Calculations on PbMgSeTe (space group P3m1) with revPBE yield a directionally averaged hole effective mass (harmonic mean) of 0.472 m_0.

With PBE, we obtain for Li2AgF3 (space group P63/mcm) (remark: doubtful) a directionally averaged hole effective mass (harmonic mean) of 1.317 m_0.

Calculations on ordered W0.75Mo0.25O3 (space group I4mm) (ε_[110] = -0.8%, uniaxial) with r2SCAN yield a directionally averaged hole effective mass (harmonic mean) of 1.599 m_0, a strain energy per atom of 0.682 meV/atom and a uniaxial stress (+ tensile, − compressive) of -1.808 GPa.

Calculations on YScGa4N6 (space group Cm) with PBE (remark: doubtful) yield a directionally averaged hole effective mass (harmonic mean) of 1.484 m_0.

Calculations on ZrSi3O8 (space group P2/m) with PBE yield a directionally averaged hole effective mass (harmonic mean) of 1.786 m_0.

Calculations on Ag2InGaO4 (space group C2/m) with PBEsol (remark: doubtful) yield a directionally averaged hole effective mass (harmonic mean) of 0.750 m_0.

Calculations on CsPbBrCl2 perovskite (space group P4/mmm) (biaxially strained by -2% in the (100) plane) with LDA yield a directionally averaged hole effective mass (harmonic mean) of 0.107 m_0, a strain energy per atom of 7.433 meV/atom and a mean in-plane normal stress in the tension-positive convention of -1.710 GPa.

Calculations on TiSi3O8 (space group P3m1) (biaxially strained by +1.5% in the (10-10) plane) with PBEsol yield a directionally averaged hole effective mass (harmonic mean) of 1.461 m_0, a strain energy per atom of 4.757 meV/atom and a mean in-plane normal stress in the tension-positive convention of 2.778 GPa.

Calculations on Sc2GaIn3N6 (space group Cm) (-3% equibiaxial strain in (100), other strain components zero) with PBE (remark: doubtful) yield a directionally averaged hole effective mass (harmonic mean) of 0.477 m_0.

Calculations on hexagonal La2O3 (space group P-3m1) with PBE+D3(BJ) (remark: doubtful) yield a directionally averaged hole effective mass (harmonic mean) of 2.016 m_0.

With PBE, we obtain for Al3PAsSb (space group P3m1) a directionally averaged hole effective mass (harmonic mean) of 0.244 m_0, a G_Hill of 36.98 GPa, an aggregate Young's modulus Y (VRH) of 92.87 GPa, an elastic constant C11 of 118.0 GPa and an elastic constant C12 of 37.64 GPa.

Calculations on a sheet of P2Se3 with PBE (remark: doubtful: it relaxed to a cell whose proportions differ from the given one's by over 8%) yield a directionally averaged hole effective mass (harmonic mean) of 3.285 m_0.

With PBE, we obtain for LaHfNO2 (space group Pmma) a directionally averaged hole effective mass (harmonic mean) of 0.620 m_0.

With PBE, we obtain for a sheet of BiSBr (under an in-plane biaxial strain of +1.5%) (remark: doubtful) a directionally averaged hole effective mass (harmonic mean) of 0.288 m_0.

With LDA (VWN), we obtain for LiCuS (space group P63/mmc) a directionally averaged hole effective mass (harmonic mean) of 0.265 m_0.

With rVV10, we obtain for ordered Ge0.5Si0.5P (space group P3m1) (under 1 GPa pressure) a directionally averaged hole effective mass (harmonic mean) of 0.407 m_0.

With PBE, we obtain for a sheet of ordered GeSe0.25S1.75 a directionally averaged hole effective mass (harmonic mean) of 0.375 m_0.

Calculations on MgSc2GeO6 (space group P21/c) (at 10 GPa) with r²SCAN+D3(BJ) yield a directionally averaged hole effective mass (harmonic mean) of 1.243 m_0.

Calculations on beta-SrCN2 with optB88-vdW yield a directionally averaged hole effective mass (harmonic mean) of 0.867 m_0.

With PBE, we obtain for brookite TiO2 a directionally averaged hole effective mass (harmonic mean) of 1.491 m_0. Experiment gives TiO2 (anatase, I41/amd) a hole mass of 0.8 m_e (298 K).

Calculations on LaBi3O8 (space group Cm) (biaxially strained by +4.5% in the (100) plane) with r2SCAN (remark: doubtful) yield a directionally averaged hole effective mass (harmonic mean) of 2.666 m_0 and a strain energy per atom of 32.59 meV/atom.

Calculations on Li8S3O (space group Pm-3m) (+0.75% biaxial strain in the (001) plane) with PBEsol yield a directionally averaged hole effective mass (harmonic mean) of 0.763 m_0, a strain energy per atom of 0.487 meV/atom and a mean in-plane normal stress in the tension-positive convention of 0.841 GPa.

With PBE+D4, we obtain for KBiO2 (space group R-3m) a directionally averaged hole effective mass (harmonic mean) of 2.489 m_0, a G_Hill of 39.16 GPa, an aggregate Young's modulus Y (VRH) of 99.16 GPa, an elastic constant C11 of 139.4 GPa and an elastic constant C12 of 47.53 GPa.

Calculations on ordered GaSe0.5S0.5 (space group P-6m2) with PBE+D4 yield a directionally averaged hole effective mass (harmonic mean) of 0.288 m_0.